Calculations on Ba3Sc2HfO9 in P-3m1 (+1% biaxial strain in the (0001) plane) with r²SCAN yield a strain component in the direction normal to (0001) of -0.821 %. With r2SCAN+D3(BJ), we obtain for Sb3AsS3 in R-3m (+0.75% biaxial strain in the (0001) plane) a strain component in the direction normal to (0001) of -1.090 %. Calculations on Sr3Mg2Ag2Bi4 in P-3m1 (-1.2% biaxial strain in the (0001) plane) with r²SCAN yield a strain component in the direction normal to (0001) of 0.827 %. Calculations on In2Al3AsP4 in R3m (-0.8% biaxial strain in the (0001) plane) with HSE yield a strain component in the direction normal to (0001) of 0.432 %. With r2SCAN+D3(BJ), we obtain for ordered PtS$_{0.2}$Se$_{0.8}$Te in #156 (biaxially strained by -0.5% in the (0001) plane) a strain component in the direction normal to (0001) of 0.773 %. With HSE, we obtain for Zn3V2O8 in R-3m (+1% biaxial strain in the (0001) plane) a strain component in the direction normal to (0001) of -0.778 %. With HSE06+D3, we obtain for ordered Sn$_{0.5}$Ge$_{0.5}$S$_{0.5}$Se$_{1.5}$ in #156 (biaxially strained by +1.6% in the (0001) plane) a strain component in the direction normal to (0001) of -1.039 %. With r²SCAN, we obtain for Sc1 Te1 in #194 (biaxially strained by +2% in the (0001) plane) a strain component in the direction normal to (0001) of -2.006 %. Calculations on GaAlSe2 in P-6m2 (-3% biaxial strain in the (0001) plane) with HSE06+D3 yield a strain component in the direction normal to (0001) of 1.496 %. Calculations on Ge6Si3C in R3m (-1.2% biaxial strain in the (0001) plane) with r²SCAN yield a strain component in the direction normal to (0001) of 0.445 %. Calculations on Pt4 S7 Se3 Zr1 in #156 (biaxially strained by +1.6% in the (0001) plane) with r2SCAN+rVV10 yield a strain component in the direction normal to (0001) of -2.415 %. With r²SCAN, we obtain for Nb1 S1 in #187 (biaxially strained by +1.5% in the (0001) plane) a strain component in the direction normal to (0001) of -0.954 %.